DFT results

Compound & Symmetry & System & Functional & Remark & Result \\
\hline
Au2Ba & #191 & V_Au^{0}, periodic cell with 36 atoms & DFT-r2SCAN & - & average nearest-neighbor outward relaxation at the defect site -0.098 Å; greatest distance moved by any host atom 0.098 Å \\
ordered AlP0.25As0.75 & #25 & V_Al^{0} (next to 4 As), 32-atom simulation cell, -2.4% equibiaxial strain parallel to (001) & DFT-PBEsol & - & average nearest-neighbor outward relaxation at the defect site -0.312 Å; greatest distance moved by any host atom 0.382 Å \\
Zn3S2Se(100) & #44 & d_slab = 3.9 Å & DFT-PBEsol & - & ionization potential 5.98 eV \\
Mg2AsI & P3m1 & Au substituting for Mg (3-fold site), under -0.75% of biaxial strain in the (0001) plane (on the ordered crystal's own axes), 1 in 18 & DFT-PBE & doubtful: it includes the strain energy of another functional's geometry & substitution energy E_sub 1.74 eV \\